Compound	Symmetry	Theory	Result	measured
ordered NaSn0.5Ge0.5Br3	R3	r2SCAN meta-GGA	electronic permittivity 3.92	-
ordered Hf0.75Zr0.25O2	Pnnn	r2SCAN meta-GGA	electronic permittivity 4.82; lowest optical vibration 64 cm⁻¹; highest vibration at Γ, with the longitudinal shift 733 cm⁻¹	-
sodium holmium fluoride Na14Ho13F53	P1	r2SCAN0	electronic permittivity 2.05	-
gadolinium titanium niobium oxide Gd9Ti6NbO28	Pm	HSE06, on the structure from r2SCAN	electronic permittivity 4.74	-
beryllium tungsten oxide BeW3O7	P63	r2SCANh	electronic permittivity 6.98; lowest optical vibration at Γ 154 cm⁻¹; highest vibration at Γ, with the longitudinal shift 1044 cm⁻¹	-
Na2BiSbSe4	Cm	r2SCAN meta-GGA	electronic permittivity 9.32; lowest optical vibration at Γ -15 cm⁻¹; highest vibration at Γ, with the longitudinal shift 212 cm⁻¹	-
NaScTi7O16	Pmm2	B3LYP	electronic permittivity 3.73; lowest optical vibration at Γ 58 cm⁻¹; highest vibration at Γ, with the longitudinal shift 870 cm⁻¹	-
Bi3S4Cl	P21/m	r2SCAN meta-GGA	electronic permittivity 6.98; lowest optical vibration at Γ 15 cm⁻¹; highest vibration at Γ, with the longitudinal shift 288 cm⁻¹; mean frequency of the polar vibrations 67 cm⁻¹	-
monoclinic CuNb2O6	-	HSE06, on the structure from r2SCAN+U	electronic permittivity 4.97	-
calcium titanium oxide CaTiO3	R3c	r2SCAN meta-GGA	electronic permittivity 5.22; lowest optical vibration at Γ 107 cm⁻¹; highest vibration at Γ, with the longitudinal shift 832 cm⁻¹; mean frequency of the polar vibrations 169 cm⁻¹	CaTiO3 (Pnma): electronic permittivity 6 (300 K)
titanium tin oxide Ti9Sn4O26	C2/m	B3LYP	electronic permittivity 4.69; lowest optical vibration at Γ -83 cm⁻¹; highest vibration at Γ, with the longitudinal shift 783 cm⁻¹	-
mercury zinc sulfide Hg5Zn7S12	P21	r2SCANh	electronic permittivity 6.10; lowest optical vibration at Γ 26 cm⁻¹; highest vibration at Γ, with the longitudinal shift 337 cm⁻¹	-
LiBa3Nb2O5(BO3)2F	Imm2	r2SCAN meta-GGA	electronic permittivity 3.79; lowest optical vibration at Γ 10 cm⁻¹; highest vibration at Γ, with the longitudinal shift 1405 cm⁻¹; lowest polar vibration 10 cm⁻¹	-
strontium lutetium oxide Sr3Lu4O9	P2/m	r2SCAN0	electronic permittivity 2.94; lowest optical vibration at Γ 30 cm⁻¹; highest vibration at Γ, with the longitudinal shift 562 cm⁻¹	-
Na3CaFe2(PO4)3	C2/m	HSE06, on the structure from r2SCAN+U	electronic permittivity 2.74	-
MoBO3	R-3c	HSE06, on the structure from r2SCAN+U	electronic permittivity 4.13	-
lanthanum silver oxide LaAgO2	R-3m	r2SCANh	electronic permittivity 4.23; lowest optical vibration at Γ 85 cm⁻¹; highest vibration at Γ, with the longitudinal shift 622 cm⁻¹	-
VO(AsO4)	P4/n	r2SCAN+U	electronic permittivity 4.41; lowest optical vibration 120 cm⁻¹; highest vibration at Γ, with the longitudinal shift 1077 cm⁻¹; largest principal refractive index 2.19; largest principal Born charge of V 6.10 e	-
lead titanium oxide PbTiO3	R-3	r2SCANh	electronic permittivity 4.64; lowest optical vibration at Γ 59 cm⁻¹; highest vibration at Γ, with the longitudinal shift 744 cm⁻¹	PbTiO3 (P4mm): electronic permittivity 7 (300 K)
tantalum rhodium antimonide Ta3Rh3Sb4	I-43d	r2SCAN meta-GGA	electronic permittivity 37.27; lowest optical vibration at Γ 49 cm⁻¹; highest vibration at Γ, with the longitudinal shift 278 cm⁻¹	-
copper vanadium oxide Cu3VO6	Cmc21	HSE06, on the structure from r2SCAN+U	electronic permittivity 4.76	-
TmBO3	P-62c	PBE0	electronic permittivity 2.89; lowest optical vibration at Γ 54 cm⁻¹; highest vibration at Γ, with the longitudinal shift 1415 cm⁻¹	-
MgBe2Al2N4	P-3m1	HSE06 hybrid DFT	electronic permittivity 4.47; lowest optical vibration at Γ 149 cm⁻¹; highest vibration at Γ, with the longitudinal shift 1108 cm⁻¹	-
ZnBe4(CN2)5	P42/mmc	r2SCANh	electronic permittivity 2.74; lowest optical vibration at Γ 26 cm⁻¹; highest vibration at Γ, with the longitudinal shift 2317 cm⁻¹	-
sodium beryllium oxide Na6BeO4	P63mc	r2SCAN meta-GGA	electronic permittivity 2.83; lowest optical vibration at Γ 150 cm⁻¹; highest vibration at Γ, with the longitudinal shift 718 cm⁻¹; mean frequency of the polar vibrations 289 cm⁻¹	-
ordered Sr0.5Ca0.5TaO2N	P21	HSE06 hybrid DFT	electronic permittivity 5.58; lowest optical vibration at Γ 58 cm⁻¹; highest vibration at Γ, with the longitudinal shift 1006 cm⁻¹	-
gallium vanadium oxide GaVO4	C2/m	r2SCANh	electronic permittivity 4.71; lowest optical vibration at Γ 103 cm⁻¹; highest vibration at Γ, with the longitudinal shift 1090 cm⁻¹; static birefringence 3.94; lowest polar vibration 137 cm⁻¹	-
lithium bismuth sulfide LiBiS2	I41/amd	r2SCAN meta-GGA	electronic permittivity 15.30; lowest optical vibration at Γ -22 cm⁻¹; highest vibration at Γ, with the longitudinal shift 299 cm⁻¹	-
zinc zirconium titanium nitride Zn3ZrTi2N6	P31m	r2SCANh	electronic permittivity 8.68; lowest optical vibration at Γ 80 cm⁻¹; highest vibration at Γ, with the longitudinal shift 750 cm⁻¹	-
barium copper fluoride Ba2CuF6	Cmce	HSE06, on the structure from r2SCAN+U+rVV10	electronic permittivity 2.50	-
GaAl3P2S3	P21	r2SCANh	electronic permittivity 5.60; lowest optical vibration at Γ 87 cm⁻¹; highest vibration at Γ, with the longitudinal shift 559 cm⁻¹	-
lead lanthanum titanium oxide PbLa4Ti4O15	P-3c1	r2SCAN meta-GGA	electronic permittivity 5.86; lowest optical vibration at Γ 42 cm⁻¹; highest vibration at Γ, with the longitudinal shift 769 cm⁻¹; mean frequency of the polar vibrations 89 cm⁻¹	-